Within LDA, γ-tellurium(IV) oxide (shear strain of +1.5% between the [010] and [001] directions) (remark: doubtful: it relaxed to a cell whose proportions differ from the given one's by over 8%) is found to have a ΔE vs. the undeformed cell of 0.616 meV atom⁻¹ and a shear component of the stress tensor of 0.883 GPa.
HfZr2Co3Zn3In3 [Imm2, no. 44] (+1.5% biaxial strain in (001), no Poisson relaxation) was studied in PBEsol, where its ΔE vs. the undeformed cell equals 6.222 meV atom⁻¹ and its ⟨σ∥⟩ (tension positive) equals 4.056 GPa.
zircon-type bismuth vanadium tetraoxide (uniaxial strain ∥ [001]: +1.5%) was studied in PBEsol, where its ΔE vs. the undeformed cell equals 2.016 meV atom⁻¹ and its uniaxial stress (tension positive) equals 3.087 GPa.
Within rev-vdW-DF2, ordered Sr0.5Ca0.5I2 [P2/m, no. 10] (ε_biax = +2% in the (100) plane) is found to have a ΔE vs. the undeformed cell of 3.090 meV atom⁻¹ and a ⟨σ∥⟩ (tension positive) of 0.562 GPa.
ordered Sc0.5Al0.5N [C2/m, no. 12] (uniaxial strain ∥ [100]: +2%) was studied in PBEsol, where its ΔE vs. the undeformed cell equals 5.416 meV atom⁻¹ and its uniaxial stress (tension positive) equals 9.009 GPa.
cadmium metastannate [P21/m, no. 11] (-2.25% [010] uniaxial strain, lateral dimensions fixed) was studied in MACE-MPA-0 (machine-learned potential), where its ΔE vs. the undeformed cell equals 4.515 meV atom⁻¹ and its uniaxial stress (tension positive) equals -4.236 GPa.
α-mercury(II) sulfide (uniaxial strain ∥ [0001]: +0.75%) was studied in SCAN+rVV10, where its ΔE vs. the undeformed cell equals 0.166 meV atom⁻¹ and its uniaxial stress (tension positive) equals 0.309 GPa.
Within BEEF-vdW, CuIn2AsSe2 [I-4m2, no. 119] (ε_biax = +1.5% in the (001) plane) is found to have a ΔE vs. the undeformed cell of 2.093 meV atom⁻¹ and a ⟨σ∥⟩ (tension positive) of 0.817 GPa.
Within PBEsol, AlN [P42/mnm] (-1.5% uniaxial strain along [110]) is found to have a ΔE vs. the undeformed cell of 2.236 meV atom⁻¹ and a uniaxial stress (tension positive) of -4.314 GPa.
ZrCoBi [F-43m, no. 216] (uniaxial strain ∥ [110]: -1%) was studied in LDA, where its ΔE vs. the undeformed cell equals 1.003 meV atom⁻¹ and its uniaxial stress (tension positive) equals -1.705 GPa.
ordered CdS0.75Te0.25 [Cm, no. 8] (uniaxial strain ∥ [100]: -0.5%) was studied in r²SCAN, where its ΔE vs. the undeformed cell equals 0.092 meV atom⁻¹ and its uniaxial stress (tension positive) equals -0.214 GPa.
brookite TiO2 [Pbca] (+4.5% shear strain between [100] and [001]) was studied in N12, where its ΔE vs. the undeformed cell equals 6.841 meV atom⁻¹ and its shear component of the stress tensor equals 4.585 GPa.
Within HSE06, NbAsP [C2/m, no. 12] (shear strain of +3.6% between the [001] and [010] directions) is found to have a ΔE vs. the undeformed cell of 8.040 meV atom⁻¹ and a shear component of the stress tensor of 4.238 GPa.
ScNbCo4 [F-43m, no. 216] (+2% biaxial strain in (110), no Poisson relaxation) was studied in PET-OMat-S (machine-learned potential), where its ΔE vs. the undeformed cell equals 12.07 meV atom⁻¹ and its ⟨σ∥⟩ (tension positive) equals 7.125 GPa.
Within PET-MAD-S 1.6 (machine-learned potential), Pt5Pd [Cmmm, no. 65] (shear strain of +3% between the [001] and [100] directions) is found to have a ΔE vs. the undeformed cell of 1.501 meV atom⁻¹ and a shear component of the stress tensor of 1.214 GPa.
β-MoGe2 [I4/mmm] (-0.8% uniaxial strain along [001]) was studied in SevenNet-0 (machine-learned potential), where its ΔE vs. the undeformed cell equals 0.589 meV atom⁻¹ and its uniaxial stress (tension positive) equals -1.537 GPa.
CdGaAlSSe3 [P1] (+1% biaxial strain in the (001) plane) was studied in r²SCAN, where its ΔE vs. the undeformed cell equals 0.663 meV atom⁻¹ and its ⟨σ∥⟩ (tension positive) equals 0.416 GPa.
Within PBEsol, ordered ZnSe0.25S0.5Te0.25 [Cm, no. 8] (+3.6% [100] uniaxial strain, lateral dimensions fixed) is found to have a ΔE vs. the undeformed cell of 9.514 meV atom⁻¹ and a uniaxial stress (tension positive) of 3.747 GPa.
Within EAM (force field), beta-wolfram (uniaxial strain ∥ [110]: -0.5%) is found to have a ΔE vs. the undeformed cell of 0.236 meV atom⁻¹ and a uniaxial stress (tension positive) of -1.008 GPa.
InGa3As3N [Pm, no. 6] (uniaxial strain ∥ [001]: +3.6%) was studied in PBEsol, where its ΔE vs. the undeformed cell equals 9.369 meV atom⁻¹ and its uniaxial stress (tension positive) equals 4.005 GPa.
Within r²SCAN, chalcopyrite ZnGeAs2 [I-42d] (+3.6% biaxial strain in the (001) plane, other dimensions held) is found to have a ΔE vs. the undeformed cell of 26.51 meV atom⁻¹ and a ⟨σ∥⟩ (tension positive) of 4.823 GPa.
Within vdW-DF-cx, spinel cadmium indium oxide [Fd-3m, no. 227] (uniaxial strain ∥ [001]: +1%) is found to have a ΔE vs. the undeformed cell of 0.278 meV atom⁻¹ and a uniaxial stress (tension positive) of 0.649 GPa.
Within PBEsol+D3, NaHS [I4/m] (+2.4% biaxial strain in the (001) plane) is found to have a ΔE vs. the undeformed cell of 2.787 meV atom⁻¹ and a ⟨σ∥⟩ (tension positive) of 1.338 GPa.
BaAsF [Cmcm, no. 63] (ε_biax = +2% in the (001) plane) was studied in PBEsol, where its ΔE vs. the undeformed cell equals 5.640 meV atom⁻¹ and its ⟨σ∥⟩ (tension positive) equals 1.896 GPa.
Within CHGNet 0.3.0 (machine-learned potential), α-PbO2-type tin(IV) oxide [Pbcn, no. 60] (ε_biax = +1.6% in the (001) plane) is found to have a ΔE vs. the undeformed cell of 3.727 meV atom⁻¹ and a ⟨σ∥⟩ (tension positive) of 2.891 GPa.
RaMgPH [P3m1] (+1% biaxial strain in the (0001) plane) was studied in r2SCAN+D3(BJ), where its ΔE vs. the undeformed cell equals 1.582 meV atom⁻¹ and its ⟨σ∥⟩ (tension positive) equals 1.120 GPa.
CsRb2At3 [P-3m1] (+0.5% biaxial strain in the (0001) plane) was studied in LDA, where its ΔE vs. the undeformed cell equals 0.088 meV atom⁻¹ and its ⟨σ∥⟩ (tension positive) equals 0.053 GPa.
Within PBEsol, ordered CdSe0.25Te0.75 [Pm, no. 6] (-1.5% biaxial strain in (001), no Poisson relaxation) is found to have a ΔE vs. the undeformed cell of 4.636 meV atom⁻¹ and a ⟨σ∥⟩ (tension positive) of -1.567 GPa.
KPtO6I [P312] (+0.75% biaxial strain in the (11-20) plane) was studied in LDA, where its ΔE vs. the undeformed cell equals 0.506 meV atom⁻¹ and its ⟨σ∥⟩ (tension positive) equals 0.704 GPa.
CdCuOS [P4/nmm, no. 129] (+1.5% biaxial strain in (100), no Poisson relaxation) was studied in SevenNet-0 (machine-learned potential), where its ΔE vs. the undeformed cell equals 3.566 meV atom⁻¹ and its ⟨σ∥⟩ (tension positive) equals 2.321 GPa.
Within PBEsol, NaScPb2O6 [R3, no. 146] (ε_biax = -0.5% in the (10-10) plane) is found to have a ΔE vs. the undeformed cell of 0.359 meV atom⁻¹ and a ⟨σ∥⟩ (tension positive) of -0.867 GPa.
Within PBEsol, BeO2 [Pa-3] (+2% biaxial strain in the (001) plane) is found to have a ΔE vs. the undeformed cell of 5.770 meV atom⁻¹ and a ⟨σ∥⟩ (tension positive) of 6.783 GPa.